Ti on Ga's site next to a vacancy of Ga in β-Ga2O3 (C2/m) (charge +1, spin 1/2, on the Ga site with 4 O at a mean 1.84 Å and the Ga site with 4 O at a mean 1.84 Å, about C2 symmetry, nucleus: Ga with 6 O at 1.92 to 2.10 Å, 1.99 Å from the atom with the most spin, mean of 4 alike) was studied in PBEsol on HSE06 geometries (remark: the ground state is unsure; may be spin-contaminated), where its ⁶⁹Ga quadrupole coupling constant equals 11.0 MHz and its net unpaired spin inside the atomic Voronoi polyhedron equals -0.006 electrons.
Within RPBE on r2SCAN geometries, vacancy-assisted Ag migration in Nb4N3 (I4/mmm) (substitutional on the Nb site, paired with V_Nb) (remark: the same calculation in r2SCAN missed its lab check) is found to have an extrinsic diffusion activation energy (fixed vacancy concentration) of 3.04 eV.
the breaking of the Si-O bond in a cluster model of SiO2, Si(OSiH3)(OH)2-OSiH3, on reaction with F⁻ in the aqueous phase (1 extra explicit H2O, 1 M etchant, associative mechanism) was studied in ωB97M-V/SMD//B3LYP-D4 (remark: this method missed its lab check; the change with temperature is unreliable; with so few waters the barrier may be far off), where its activation free energy at 80 °C (largest rise from the reactants or any earlier minimum) equals 47.2 kJ mol⁻¹ and its base-10 logarithm of the per-bond Eyring rate in s⁻¹ at 80 °C and an etchant concentration of 1 mol L⁻¹ equals 5.9.
H_i at the 30° Al-core Shockley partial in aluminum antimonide (F-43m) (Burgers vector 1/6⟨112⟩, line along ⟨110⟩, glide plane (111), core structure: glide set, with its core atoms paired along the line, one defect per 17.5 Å of line) was studied in HSE06 on r2SCAN geometries (remark: the same calculation in r2SCAN missed its lab check in Si; includes the potential of a charged line, which depends on the cell), where its defect–dislocation binding energy at EF = EV + 0.28 eV, positive for attraction equals 1.76 eV and its defect–dislocation binding energy at EF = EV + 1.35 eV, positive for attraction equals 0.43 eV.
Within RPBE on rescaled r2SCAN geometries, the N_i–P_Ru defect pair in ruthenium (P6_3/mmc) (96-site supercell, pair separation 3.50 Å, 1 common host neighbor, N coordinated by 6 Ru) (remark: not checked against measurements; the interaction reaches far, so further shells and periodic images may matter) is found to have a binding energy (positive for attraction) of 0.118 eV.
Within RPBE, an O vacancy near the interface of SiO2-on-Si(001) (structure model 3) (5.7 Å into the amorphous SiO2 from interface 1, total charge 0, reaction: Si-Si + NH3 → Si-NH2 + H-Si) (remark: one path at one site in one model; an end point may not be fully relaxed; may include a change elsewhere in the stack; the path dips below its start; not checked against measurements) is found to have a reaction energy ΔEr (EFS − EIS) of -0.38 eV.
Within HSE06 on r2SCAN geometries, an In atom (bonded to 5 O; to 6 O without the defect; 2.21 Å from the defect) at an O vacancy (charge +2; the missing O was bonded to 3 In and 1 Ga; nearest metals In at 2.2 Å, In at 2.3 Å, In at 2.5 Å, Ga at 2.6 Å and Ga at 3.1 Å) in amorphous indium gallium zinc oxide with an atomic ratio of In:Ga:Zn = 2:1:3 (remark: such values missed their lab check, which had only other elements; a learned potential made the glass) is found to have a ¹¹⁵In nuclear quadrupole coupling constant (C_Q) of 234 MHz.
Within r2SCAN+rVV10, the reaction O-AlBr2* + H2O → O-AlBr(OH)* + HBr (co-reactant's ligand exchange; following O-H* + AlBr3 → O-AlBr2* + HBr; the grafted Al is bonded to one O and two OH of the surface) on α-Al2O3(0001), hydroxylated, 15.3 bridging OH groups/nm² (lateral cell area of 1.37 nm²) (remark: not checked against measurements; other bonds change too) is found to have an E_rxn (separated products vs. separated reactants) of 0.20 eV, an E_rxn with the gaseous product still adsorbed, relative to the separated reactants of -0.52 eV and an energy cost of desorbing the gaseous product from the surface of 0.72 eV.
Within rev-vdW-DF2, the band of the O-H stretch of weakly hydrogen-bonded OH bonded to Si (the higher in wavenumber of 2 such; 3 modes per cell) at the reacting site before the step O-H* + HfI4 → O-HfI3* + HI on low-cristobalite SiO2(101) (single-silanol coverage: 4.9 nm⁻²) (A_cell = 1.6 nm²) is found to have an average length of the bonds undergoing the stretching vibration of 0.976 Å.
An O atom (bonded to 1 Ga at 1.91 Å, 1 Sn at 2.03 Å and 1 In at 2.14 Å; bonded to the added Sn; 1.5 Å into the amorphous InGaZnO4 from the interface) at Sn on Ga's site with added F (charge 0; 2.8 Å into the amorphous InGaZnO4 from the interface) in a stack of non-crystalline Al2O3 layer over a non-crystalline InGaZnO4 underlayer was studied in r2SCAN ΔSCF on HSE06 geometries (remark: atoms' shifts narrowly missed their lab check; one small model of the interface; includes a wider rearrangement of the stack), where its O 1s core-electron binding energy shift (ΔCEBE), zeroed at the interior average of the amorphous InGaZnO4 film without the defect equals 0.07 eV.
The ligand transfer F* + GaCl3 → Cl* + GaFCl2, which hands Cl to a top In atom (originally bonded to 3 O and 3 F) on fluorinated (111)-oriented slab of bixbyite In2O3 with 3.4 × 10¹⁴ fluorine atoms per cm² (A = 1.78 nm² per surface cell) was studied in HSE06-D3(BJ)//r2SCAN+rVV10 (remark: not checked against measurements; the reagent may bind far more strongly at the surface's O), where its energy of adsorption before the reaction step (negative if bound) equals -2.28 eV.
An In atom (bonded to 6 O; 3.63 Å from the defect) at interstitial H (charge -1; as H on metal; nearest metals In at 1.8 Å, Zn at 2.1 Å, Ga at 2.7 Å, Zn at 3.1 Å and Ga at 3.5 Å) in amorphous In-Ga-Zn oxide (In:Ga:Zn = 3:2:1) was studied in LAK on r2SCAN geometries (remark: such values missed their lab check, which had only other elements; a learned potential made the glass; usually not the lowest form at this charge; the sign means little, as η is near 1), where its ¹¹⁵In nuclear quadrupole coupling constant (C_Q) equals 149 MHz.
a freestanding (110)-oriented cubic fluorite CeO2 (Fm-3m) film 8 cation layers thick (HCl adsorbed on both faces, 2 per 42 Å² on each) was studied in r2SCAN+rVV10 (remark: the same calculation in HSE06 missed its lab check; sensitive to the arrangement of H; the k-mesh can miss a band edge), where its ionisation potential from the bulk valence band maximum at the higher-vacuum-level face equals 7.81 eV and its depth of the bulk valence band maximum below the lower of the two surface vacuum levels equals 7.61 eV.
Within r2SCAN with a full core hole, an O atom (neighbours Zn at 1.96 Å (which has 5 O), In at 2.10 Å (6 O), In at 2.22 Å (6 O)) in amorphous indium gallium zinc oxide with an atomic ratio of In:Ga:Zn = 3:1:2 (melt-quench model no. 6, without defects, 1 eV smearing, energy calibration from the experimental ZnO peak position) (remark: not checked against measurements; a learned potential made the glass) is found to have an O K-edge σ_abs at peak 1 of 3 of 0.85 Mb, a maximum cross-section σ_max of O K-edge absorption peak 2 of 3 of 0.59 Mb and an absolute height of the 3rd of 3 oxygen K-edge absorption peaks of 0.69 Mb.
An N atom (bonded to 2 C and Si; one of 3 alike) of intact adsorbed SiH(NMe2)3 on bare C54-phase TiSi2(001) (surface coverage 0.64 nm⁻²) was studied in r2SCAN ΔSCF on r2SCAN+rVV10 geometries (remark: not checked against measurements; the thin slab distorts; the surface is metastable, as it has a lower form), where its initial-state part of the N 1s shift (relative to N bonded to 2 C and Si in gaseous SiH(NMe2)3, after adding the adsorbate-free surface's work function) equals 1.04 eV.
Within r2SCAN molecular dynamics, the recoil ejection of Hf from the surface of amorphous HfO2 with 6.7 OH per nm² (kick along the outward normal to the Hf atom, which has 7 Hf-O bonds to the surface and lies 4.27 Å below the highest atom, 1.19 nm² cell at 0 K, one trajectory after a recoil of 27.55 eV, the departing fragment being the kicked atoms with any ligands that hung on them, less any that have broken away) (remark: a learned potential made the glass) is found to have a rise of the leaving fragment at t = 10.3 fs of 0.55 Å, a rise of the leaving fragment at t = 19.3 fs of 1.02 Å, a rise of the leaving fragment at t = 29.8 fs of 1.53 Å, a rise of the leaving fragment at t = 40.3 fs of 2.01 Å, a rise of the leaving fragment at t = 52.3 fs of 2.52 Å and a rise of the leaving fragment at t = 65.8 fs of 3.06 Å.